Computed values

trigonal As4 Hf3 Ti1 (space group P3m1, no. 156) / r2SCAN / avg. Bader vol. (Hf): 14.1 Å3 / avg. Bader vol. (Ti): 10.6 Å3 / avg. Bader vol. (As): 25.1 Å3
monoclinic Be1 Se2 Zn1 (space group Cm, no. 8) / r2SCAN / avg. Bader vol. (Zn): 14.0 Å3 / avg. Bader vol. (Be): 2.5 Å3 / avg. Bader vol. (Se): 31.6 Å3